Crystal & Space group & Functional & Remark & Result \\
\hline
NaCuI$_{2}$ & P4/mmm & PET-MAD-S 1.6 (machine-learned potential) & - & B$_{0}$ 31 GPa \\
Mg$_{2}$ScNbO$_{6}$ & Pmm2 & SevenNet-0 (machine-learned potential) & without LO-TO splitting & ω$_{max}$(Γ) 857 1/cm \\